Simulation summary

| Formula | Case | Functional | Remark | Result |
|---|---|---|---|---|
| amorphous In-Zn oxide (In:Zn = 1:3) | O atom (bonded to 2 In and 2 Zn; 2.61 Å from the defect) at an O vacancy holding one H (charge -1; as H on metal; the missing O was bonded to 1 In and 3 Zn; nearest metals Zn at 1.3 Å, In at 2.0 Å, Zn at 2.1 Å, Zn at 2.3 Å and Zn at 3.1 Å) | r2SCAN | not checked against measurements; a learned potential made the glass; it may ionize in a larger cell; metals trap two of the electrons, and in HSE06 such forms are almost never as stable as charge +1; without the cell's charged background, about 0.2 eV higher per unit of positive charge; with the core hole its sign may differ | initial-state O 1s core-level shift (CLS) from the mean O binding energy in the defect-free film 0.24 eV; initial-state contribution to the O 1s binding energy shift, referenced to the same atom with no defect present 0.07 eV |
| a-InGaZnO (In:Ga:Zn = 1:1:2) | O atom (bonded to 1 Ga and 3 Zn; 3.60 Å from the defect) at interstitial H (charge -1; as a hydroxyl; nearest metals Zn at 2.4 Å, Zn at 2.5 Å, Zn at 2.5 Å, Ga at 2.5 Å and Zn at 2.9 Å) | LAK on r2SCAN geometries | such values missed their lab check; a learned potential made the glass; it may ionize in a larger cell; metals trap two of the electrons, and in HSE06 such forms are almost never as stable as charge +1 | ¹⁷O quadrupolar coupling constant C_Q -2.55 MHz |